Calculated properties

DFT-r2SCAN run on In4Ga3P6Sb (space group R3m), on the lattice of In4Ga3As6Sb finished: average nearest-neighbour interatomic distance = 2.546 Å, avg. NN distance at the P site (4 neighbors) = 2.584 Å
DFT-r2SCAN run on face-centered cubic Ag, -0.75% biaxial strain in the (111) plane finished: average nearest-neighbour interatomic distance = 2.880 Å, minimum distance from Ag to its nearest neighbors = 2.880 Å
DFT-r2SCAN run on InAl4N2As3 (space group R3m, No. 160), on the lattice of InAl4N2P3 finished: average nearest-neighbour interatomic distance = 2.101 Å, avg. NN distance at the As site (4 neighbors) = 2.344 Å
DFT-r2SCAN run on Au4AgAl (space group C2/m, No. 12), on the lattice of Au4AgSn finished: average nearest-neighbour interatomic distance = 2.895 Å, avg. NN distance at the Al site (12 neighbors) = 2.955 Å
DFT-PBEsol run on FeCu2 (space group P21/m), on the lattice of FeIr2 finished: average nearest-neighbour interatomic distance = 2.618 Å, avg. NN distance at the Cu site (12 neighbors) = 2.650 Å
DFT-PBEsol run on CaCd2P2 (space group P-3m1, No. 164), +2% biaxial strain in the (0001) plane, other dimensions held finished: average nearest-neighbour interatomic distance = 2.713 Å, minimum distance from Cd to its nearest neighbors = 2.639 Å, longest Cd bond length in the first coordination shell = 3.164 Å
DFT-r2SCAN run on Au4Zn5 (space group I4/mmm, No. 139), on the lattice of Cu4Zn5 finished: average nearest-neighbour interatomic distance = 2.529 Å, avg. NN distance at the Au site (12 neighbors) = 2.639 Å
DFT-r2SCAN run on Zr4MoCo (space group I422, No. 97), on the lattice of Zr4FeCo finished: average nearest-neighbour interatomic distance = 2.716 Å, avg. NN distance at the Mo site (10 neighbors) = 2.740 Å
DFT-HSE06 run on rock-salt YN (space group Fm-3m), +2.25% shear strain between [001] and [110] finished: average nearest-neighbour interatomic distance = 2.441 Å, minimum distance from Y to its nearest neighbors = 2.441 Å, longest Y bond length in the first coordination shell = 2.441 Å
DFT-r2SCAN run on TiHgS2 (space group R-3m, No. 166), on the lattice of ZrHgS2 finished: average nearest-neighbour interatomic distance = 2.782 Å, avg. NN distance at the Ti site (6 neighbors) = 2.489 Å
r2SCAN+D3(BJ) run on ordered GaTe0.25Se0.75 (space group Cm, No. 8), +2.4% uniaxial strain along [010], other dimensions held finished: average nearest-neighbour interatomic distance = 2.473 Å, minimum distance from Te to its nearest neighbors = 2.629 Å, longest Te bond length in the first coordination shell = 2.647 Å
DFT-HSE06 run on Cu2HfTe3 (space group C2/m, No. 12), -3.6% uniaxial strain along [100], other dimensions held finished: average nearest-neighbour interatomic distance = 2.615 Å, minimum distance from Te to its nearest neighbors = 2.583 Å, longest Te bond length in the first coordination shell = 3.038 Å